DFT results

With r²SCAN, we obtain for a neutral vacancy on the tin sublattice (V<sub>Sn</sub>) in SnPb<sub>3</sub>SSe<sub>3</sub> (Amm2, orthorhombic) (32-atom host supercell, chemical potentials taken from the elemental phases) a formation energy of 1.15 eV.